DFT results

Calculations on As1 B3 Sb2 (P3m1) with DFT (r2SCAN) yield a cell parameter a of 3.615 Å and a lattice parameter c of 8.854 Å. Calculations on Rh5CoAl4 (P4/mmm) with DFT (PBEsol) yield a cell parameter a of 2.950 Å, a lattice parameter c of 14.92 Å, a density of 8.713 g cm⁻³, a mean nearest-neighbour distance of 2.547 Å and a shortest interatomic contact of 2.528 Å.